Compound, Symmetry, System, Functional, Volume per atom [Å³ per atom]
hafnium titanium nitride HfTi5N6, P-1, biaxially strained by +1.2% in the (100) plane, MACE-MPA-0 (machine-learned potential), 10.2